Computed values

compound & space group & method & result & measured \\
\hline
AgY$_2$KO$_4$ & P-3m1 & DFT-r2SCAN & mass density 4.97 g/cc; energy relative to competing phases 5 meV atom⁻¹; E$_{coh}$ 5.66 eV per atom & - \\
KBaBiTeO6 & R3 & DFT-r2SCAN & mass density 6.66 g/cc; energy relative to competing phases 11 meV atom⁻¹; E$_{coh}$ 4.26 eV per atom & - \\
Pd$_4$La$_5$S & Immm & DFT-PBEsol & mass density 7.72 g/cc; energy relative to competing phases 45 meV atom⁻¹; DOS at E$_F$ 0.89 per eV per atom & - \\
Ge9Si & R3m & DFT-r2SCAN & mass density 5.03 g/cc; energy relative to competing phases 4 meV atom⁻¹; E$_{coh}$ 3.95 eV per atom & - \\
Ru$_2$SrO$_6$ & P-31m & DFT-r2SCAN & mass density 5.17 g/cc; energy relative to competing phases -46 meV atom⁻¹; E$_{coh}$ 5.16 eV per atom & - \\
FeKS$_2$ & C2/c & DFT-r2SCAN & mass density 2.64 g/cc; energy relative to competing phases -57 meV atom⁻¹; E$_{coh}$ 3.90 eV per atom & density = 2.66 g/cm³ (X-ray density, X-ray diffraction) \\
CdZn2As2 & I41/acd & r2SCAN+rVV10 & mass density 5.98 g/cc; energy relative to competing phases 3 meV atom⁻¹; E$_{coh}$ 2.34 eV per atom & - \\
CaSe & P63/mmc & DFT-r2SCAN & mass density 3.73 g/cc; energy relative to competing phases 77 meV atom⁻¹; E$_{coh}$ 4.55 eV per atom & CaSe (Fm-3m): density = 3.82 g/cm³, cohesive energy = 776 kJ/mol (heats of formation) \\
VPbTl$_2$O$_4$ & P2$_1$/m & r2SCAN+U & mass density 6.90 g/cc; energy relative to competing phases 95 meV atom⁻¹ & - \\
Ni$_3$Mg$_8$O$_{12}$ & P3$_1$12 & r2SCAN+U & mass density 4.28 g/cc; energy relative to competing phases 67 meV atom⁻¹ & - \\
ZnCsP & Cmce & r2SCAN+rVV10 & mass density 4.30 g/cc; energy relative to competing phases -87 meV atom⁻¹; E$_{coh}$ 2.56 eV per atom & - \\
W$_6$BaTe$_6$ & P-6 & r2SCAN+rVV10 & mass density 9.31 g/cc; E$_{coh}$ 5.55 eV per atom; DOS at E$_F$ 0.19 per eV per atom & - \\
WSiP$_3$ & P3m1 & rev-vdW-DF2 & mass density 5.63 g/cc; energy relative to competing phases 20 meV atom⁻¹ & - \\
Pt$_3$Te$_2$ & R-3m & r2SCAN+D4 & mass density 12.71 g/cc; energy relative to competing phases 88 meV atom⁻¹; DOS at E$_F$ 0.49 per eV per atom & - \\
Ga$_2$Ta$_3$ & P4/mbm & r2SCAN+rVV10 & mass density 13.91 g/cc; energy relative to competing phases -44 meV atom⁻¹; E$_{coh}$ 6.54 eV per atom; DOS at E$_F$ 0.29 per eV per atom & - \\
Ti$_4$Be$_3$N$_6$ & P-6m2 & DFT-r2SCAN & mass density 4.53 g/cc; E$_{coh}$ 6.13 eV per atom; DOS at E$_F$ 0.241 per eV per atom & - \\
Ti$_2$Zr & C2/m & DFT-r2SCAN & mass density 5.34 g/cc; E$_{coh}$ 4.95 eV per atom; DOS at E$_F$ 1.023 per eV per atom & - \\
Pb$_2$TlNb$_5$Te$_2$ & P4/mmm & r2SCAN+rVV10 & mass density 9.43 g/cc; energy relative to competing phases 63 meV atom⁻¹; E$_{coh}$ 4.90 eV per atom; DOS at E$_F$ 0.85 per eV per atom & - \\
HgSrO$_2$ & R-3m & DFT-r2SCAN & mass density 6.58 g/cc; energy relative to competing phases -162 meV atom⁻¹; E$_{coh}$ 3.82 eV per atom & - \\
GaCsP & Immm & DFT-r2SCAN & mass density 3.45 g/cc; energy relative to competing phases 111 meV atom⁻¹; E$_{coh}$ 2.72 eV per atom & - \\
Tb2Hf2O7 & Fd-3m & DFT-r2SCAN & mass density 9.10 g/cc; energy relative to competing phases 21 meV atom⁻¹ & - \\
Co$_9$Fe$_3$Si$_4$ & I4/mmm & DFT-r2SCAN & mass density 7.77 g/cc; energy relative to competing phases -7 meV atom⁻¹; E$_{coh}$ 5.08 eV per atom; DOS at E$_F$ 0.17 per eV per atom & - \\
TiGe$_2$O$_6$ & P4$_2$/mnm & DFT-r2SCAN & mass density 5.50 g/cc; energy relative to competing phases 34 meV atom⁻¹; E$_{coh}$ 5.56 eV per atom & - \\
HgGe$_2$Si$_{20}$P$_6$H$_6$ & R-3 & DFT-r2SCAN & mass density 2.36 g/cc; energy relative to competing phases 46 meV atom⁻¹; E$_{coh}$ 3.90 eV per atom & - \\